Computed values

tetragonal MgZrGa2 (No. 123) by r2SCAN -> DOS near E_F (about ±0.2 eV) 0.275 states/eV per atom, average band velocity magnitude at E_F 7.837 10⁵ m/s, Hill-averaged shear modulus G_H 64.81 GPa, polycrystalline Young's modulus (Hill) 157.9 GPa, elastic constant C11 171.3 GPa, elastic constant C12 39.06 GPa
PdB (Cmcm) by PBEsol -> DOS near E_F (about ±0.2 eV) 0.332 states/eV per atom, average band velocity magnitude at E_F 5.471 10⁵ m/s
tetragonal Sc2Co (No. 140) by BLYP -> DOS near E_F (about ±0.2 eV) 1.378 states/eV per atom
HfZrCrMo3 (R3m) by r2SCAN+rVV10 (remark: doubtful: the average over energy may be far from the value at the Fermi level itself, and can even change the other way) -> DOS near E_F (about ±0.2 eV) 0.534 states/eV per atom
tetragonal ZrNi2Si2 (No. 139), -0.75% uniaxial strain along [001] by LDA (VWN) -> DOS near E_F (about ±0.2 eV) 0.559 states/eV per atom
HfNi3Zn4 (I4/mmm), on the lattice of HfTi3Zn4 by r2SCAN -> DOS near E_F (about ±0.2 eV) 0.767 states/eV per atom, near-E_F spin polarization 29.57 %, largest on-site spin moment 0.491 Bohr magnetons
tetragonal Ta2VC2Si (No. 107) by optB86b-vdW -> DOS near E_F (about ±0.2 eV) 0.394 states/eV per atom
TaZrC (P3m1), on the lattice of HfZrC by WC -> DOS near E_F (about ±0.2 eV) 1.181 states/eV per atom, average band velocity magnitude at E_F 2.296 10⁵ m/s
tetragonal ScPt2 (No. 139) by HISS -> DOS near E_F (about ±0.2 eV) 0.471 states/eV per atom, average band velocity magnitude at E_F 4.856 10⁵ m/s
trigonal Rh3CoGa2 (No. 164) by MN15-L -> DOS near E_F (about ±0.2 eV) 0.799 states/eV per atom, near-E_F spin polarization -80.80 %, largest on-site spin moment 2.316 Bohr magnetons
tetragonal MnRh2Al3 (No. 123), +0.75% biaxial strain in the (001) plane by LDA (VWN) -> DOS near E_F (about ±0.2 eV) 0.413 states/eV per atom, near-E_F spin polarization -10.52 %, largest on-site spin moment 2.139 Bohr magnetons
AlZrZnSn (Pmmm) by HSE06 -> DOS near E_F (about ±0.2 eV) 0.333 states/eV per atom, average band velocity magnitude at E_F 7.026 10⁵ m/s
tetragonal Au2Ni2AsP (No. 99) by LDA -> DOS near E_F (about ±0.2 eV) 0.586 states/eV per atom
Heusler MnFe2Si, +1.5% uniaxial strain along [001] by HSE06 -> DOS near E_F (about ±0.2 eV) 0.503 states/eV per atom, near-E_F spin polarization -47.14 %, largest on-site spin moment 3.509 Bohr magnetons
orthorhombic WV3N4 (No. 25), on the lattice of WMo3N4 by mBEEF -> DOS near E_F (about ±0.2 eV) 0.431 states/eV per atom
orthorhombic Ti2VSi3 (No. 38), at 4 GPa by r2SCAN+D3(BJ)-ATM -> DOS near E_F (about ±0.2 eV) 0.532 states/eV per atom
tetragonal Ta2NbIn (No. 123) by r2SCAN -> DOS near E_F (about ±0.2 eV) 0.519 states/eV per atom, orientationally averaged unscreened plasma frequency 3.784 eV, ω_p (basal plane) 4.086 eV, ⟨ρλ⟩ (orientational average) 16.82 10⁻¹⁶ Ω m², ab-plane ρ × λ 14.44 10⁻¹⁶ Ω m²
hexagonal Sr2LaSi6 (No. 191) by PBEsol (remark: doubtful) -> DOS near E_F (about ±0.2 eV) 0.570 states/eV per atom
tetragonal Fr2WOCl5 (No. 107), +3% biaxial strain in the (001) plane, other dimensions held by HSE06 (remark: doubtful: the average over energy may be far from the value at the Fermi level itself, and can even change the other way) -> DOS near E_F (about ±0.2 eV) 0.546 states/eV per atom
tetragonal In2SbSe (No. 123) by LDA -> DOS near E_F (about ±0.2 eV) 0.320 states/eV per atom, average band velocity magnitude at E_F 9.968 10⁵ m/s
cubic Ti3Ge (No. 221) by PBEsol -> DOS near E_F (about ±0.2 eV) 1.263 states/eV per atom, Hill-averaged shear modulus G_H 45.61 GPa, polycrystalline Young's modulus (Hill) 123.0 GPa, orientationally averaged unscreened plasma frequency 3.789 eV, ⟨ρλ⟩ (orientational average) 10.55 10⁻¹⁶ Ω m², ν_H 0.348
Hf5Si (R32) by LDA+SOC -> DOS near E_F (about ±0.2 eV) 0.741 states/eV per atom
cubic RhCd (No. 198) by r2SCAN+rVV10 -> DOS near E_F (about ±0.2 eV) 0.908 states/eV per atom
B2 PdCu (Pm-3m) by LAK -> DOS near E_F (about ±0.2 eV) 0.668 states/eV per atom, average band velocity magnitude at E_F 3.806 10⁵ m/s
orthorhombic HfZr3N2 (No. 38) by r2SCAN+rVV10 -> DOS near E_F (about ±0.2 eV) 0.423 states/eV per atom
tetragonal MgRh2In (No. 123) by vdW-DF-cx -> DOS near E_F (about ±0.2 eV) 0.363 states/eV per atom, average band velocity magnitude at E_F 6.231 10⁵ m/s
tetragonal TiPtNiZn (No. 119), -0.75% uniaxial strain along [100] by vdW-DF-cx (remark: doubtful: the average over energy may be far from the value at the Fermi level itself, and can even change the other way) -> DOS near E_F (about ±0.2 eV) 0.590 states/eV per atom
orthorhombic Y2AlSi2 (No. 71), +1% biaxial strain in the (001) plane, other dimensions held by PBEsol -> DOS near E_F (about ±0.2 eV) 0.497 states/eV per atom, total energy per atom referenced to zero strain 2.614 meV atom⁻¹, average in-plane stress (tensile positive) 2.079 GPa
tetragonal LuCoIrGe2 (No. 119) by WC -> DOS near E_F (about ±0.2 eV) 0.431 states/eV per atom
orthorhombic Ta4Pd5Pt (No. 65) by MS0 -> DOS near E_F (about ±0.2 eV) 0.610 states/eV per atom
A15 Ta3Sn, -3.6% biaxial strain in the (001) plane by vdW-DF3-opt1 -> DOS near E_F (about ±0.2 eV) 0.980 states/eV per atom, total energy per atom referenced to zero strain 54.12 meV atom⁻¹, average in-plane stress (tensile positive) -14.79 GPa
orthorhombic Pt2IrAg (No. 47) by rev-vdW-DF2 -> DOS near E_F (about ±0.2 eV) 1.316 states/eV per atom, average band velocity magnitude at E_F 2.568 10⁵ m/s